At the optB88-vdW//rev-vdW-DF2 level, the reaction Ir(acac)(CO)2* → Ir(CH3C(O)CC(CH3)O)(CO)2* + H* on Ir(111) precovered with 7.4 Si per nm² (1.61 nm² cell, acac: acetylacetonate) (remark: the same calculation in rev-vdW-DF2 missed its lab check on clean surfaces' barriers) shows an activation energy from the adsorbed reactant of 1.30 eV, an E_TS relative to the gas-phase reactant of -0.74 eV and a change in apparent activation energy relative to the clean surface, both measured from the gas phase of 1.04 eV.

According to ωB97M-V//ωB97X-D3(BJ), gaseous AlMe3(thf) (name: trimethyl(tetrahydrofuran)aluminium) (remark: not checked against measurements) has an IE_v of 8.76 eV and a first adiabatic ionization energy of 7.67 eV.

At the r2SCAN ΔSCF on r2SCAN+rVV10 geometries level, a surface Al atom (bonded to F and 4 O, and to N of the adsorbate; 1.7 Å below the adsorbate-free surface's top heavy atom) beside intact adsorbed N2H4 on a-Al2O3 (7.2 F/nm²) (surface concentration Γ = 0.90 nm⁻²) (remark: its lab check passed, but had no case like this; one small patch, and a learned potential made the glass; the surface is metastable, as it has a lower form) shows an Al 2p3/2 BE shift from the substrate signal of 0.51 eV, an Al 2p3/2 initial-state shift vs. the substrate line of 0.38 eV and a final-state (screening) contribution to the Al 2p3/2 binding energy shift from the substrate line of 0.13 eV.

At the B2GP-PLYP-D3(BJ)//ωB97X-D3(BJ) level, gaseous Rh(CO)(NO) (name: carbonyl(nitrosyl)rhodium) (remark: not checked against measurements) shows an IE_v of 9.04 eV and a VDE of the anion of 2.00 eV.

At the PBEsol ΔSCF on r2SCAN+rVV10 geometries level, an F atom (bonded to W; F-W 1.83 Å; one of 2 alike) of intact adsorbed WF6 on clean (010)-oriented NiSi surface (Pnma convention, b shorter than a and c) (surface concentration Γ = 0.89 nm⁻²) (remark: not checked against measurements; the thin slab distorts; the surface is metastable, as it has a lower form; partly dissociated, with a bond stretched by over 18%; at best metastable, as a reacted form is lower) shows a BE(F 1s) + Φ(adsorbate-free surface) − BE(F 1s, F bonded to W in WF6 gas) of -3.44 eV.

At the PBE0-D3(BJ)//ωB97X-D3(BJ) level, the gas-phase dissociative electron attachment e⁻ + AlMeEt → AlMe + C2H5⁻ (remark: not checked against measurements) shows a thermodynamic threshold energy at 0 K of 2.10 eV.

At the harmonic transition-state theory on rev-vdW-DF2 level, the splitting of adsorbed (CH3)3CNH into adsorbed (CH3)3CN and one hydrogen adatom on the silicon-terminated (10-11) plane of hexagonal MoSi2 (remark: this method missed its lab check on barriers) shows a log10 of the forward rate constant in s⁻¹ at 200 °C of 4.2, a log10 of the forward rate constant in s⁻¹ at 300 °C of 5.8, a log10 of the forward rate constant in s⁻¹ at 400 °C of 7.0 and a common logarithm of the rate constant of the back reaction in s⁻¹ per site, at 300 °C and unit coverages of 4.6.

At the r2SCAN on r2SCAN+rVV10 geometries level, the reaction Si-O + H2O → Si-OH + H-O of one molecule with one Si-O bond in Y2Si2O7 with an amorphous structure (average of 3 typical bonds) (remark: the same calculation in r2SCAN+rVV10 missed its lab check on reaction energies; a learned potential made the glass; the search is unsure in glasses with a metal; many such bonds gave no path; at some sites the attacked bond doesn't fully break) shows an energy of reaction from the separated gas molecule and glass, negative when energetically favored of 0.92 eV.